[TM] (110) Pb2CdSeTe2 surface in C2/m, 12.5 Å film (remark: doubtful: it includes the strain energy of another functional's geometry): surface energy = 0.29 J/m2
[MACE-MPA-0 (machine-learned potential)] (11-20) Nb3VGa2C2 surface in P3m1, 4.6 Å film: surface energy = 2.28 J/m2